First-principles data

Within MACE-MPA-0 (machine-learned potential), NiV2MoO6 (R3, rhombohedral) (remark: not the ground state; doubtful: it relaxed to a cell whose proportions differ from the given one's by over 8%) is found to have a C44 of 63.21 GPa, a polycrystalline Poisson's ratio ν (Hill average) of 0.358, an aggregate compressional wave velocity V_P of 6.660 km/s, a polycrystalline shear wave velocity of 3.133 km/s and a Debye temperature Θ_D from the average sound velocity of 472.0 K.

θ-Al2Cu (I4/mcm) (-1.2% biaxial strain in the (100) plane) was studied in r2SCAN+D3(BJ), where its density of states within about 0.2 eV of the Fermi energy equals 0.303 states/eV per atom, its energy difference ΔE with respect to the unstrained lattice equals 3.033 meV atom⁻¹ and its average in-plane normal stress (+ tensile, − compressive) equals -3.007 GPa.

Ni3Sb (P63/mmc) (at 20 GPa) was studied in HSE06, where its theoretical band gap equals 0.00 eV.

InMnRh2 (P4/mmm) was studied in r2SCAN+SOC, where its net magnetic moment μ equals 1.16 μB per atom.

Zr3Au2 (I4/mmm, tetragonal) was studied in PBEsol, where its V/N equals 19.9 Å^3/atom.

Within PET-MAD-S 1.6+D3(BJ) (machine-learned potential), C6H11NO2 (P-1, triclinic) ([010] axis strained uniaxially by +0.5%) is found to have an energy difference ΔE with respect to the unstrained lattice of -0.218 meV atom⁻¹.

When BaSnO3 (cubic perovskite, Pm-3m) is measured, the electron mass is 0.19 m_e (film, 1.6e+19 carriers per cm³, n-type, at or below this carrier density). BaSnO3 (barium metastannate) (R-3, rhombohedral) (at 10 GPa) was studied in vdW-DF2, where its effective mass of electrons equals 0.38 mₑ.

K3NaAu2Sb2 (Pm, monoclinic) was studied in r²SCAN, where its effective mass of electrons equals 0.30 mₑ.

Pt4HgCu5 (P4/mmm, tetragonal) was studied in OFR2, where its density of states within about 0.2 eV of the Fermi energy equals 0.660 states/eV per atom.

Within PET-OMat-S (machine-learned potential), LuAu2 (P6/mmm, hexagonal) ([0001] axis strained uniaxially by +1.2%) (remark: without LO-TO splitting) is found to have a top zone-centre optical mode of 151 cm-1.

Within r²SCAN, Nb2Ta4Mo3 (P-3m1, trigonal) (constrained to the Nb2W4Mo3 lattice) is found to have an average nearest-neighbour interatomic distance of 2.725 Å and a mean bond length between the Ta site and its 8 nearest neighbours of 2.772 Å.

In6S2OSe6 (Imm2, orthorhombic) was studied in PBEsol (remark: doubtful), where its directional harmonic mean hole mass ⟨1/m_h*⟩⁻¹ equals 0.465 mₑ.

Within HSE06, CsNaZnS2 (C2/c, monoclinic) (uniaxially strained by +3% along [100], zero transverse strain) is found to have a theoretical smallest direct gap of 3.450 eV, a directional harmonic mean hole mass ⟨1/m_h*⟩⁻¹ of 0.912 mₑ, an energy difference ΔE with respect to the unstrained lattice of 2.368 meV atom⁻¹ and a uniaxial stress (tension positive) of 1.056 GPa.

Pb4GaNbO8 (Cmmm, orthorhombic) (at 2 GPa) was studied in PBEsol, where its V/N equals 13.9 Å^3/atom.

Within LDA, V2Pt2Se7Te (P3m1) (no spin) is found to have a density of states within about 0.4 eV of the Fermi energy of 0.582 states/eV per atom.

brookite titanium(IV) oxide (Pbca, orthorhombic) ([001], [010] shear strain component = +1.12%) was studied in Buckingham (force field), where its energy difference ΔE with respect to the unstrained lattice equals 0.657 meV atom⁻¹ and its shear stress equals 1.778 GPa.